Formula	Method	Spacing [Å]
Nb (110) on Sr-terminated SrZrO3 (101) (orthorhombic perovskite type)	r2SCAN+rVV10	2.46
Re (0001) on ZrO2 (−111) (baddeleyite structure)	r2SCAN+rVV10	1.66
Cd (0001) on AlF3 (01−12) (rhombohedral trifluoride type)	r2SCAN+rVV10	2.65
Ru (0001) on NaCl (110) (rock salt type)	r2SCAN+rVV10	2.67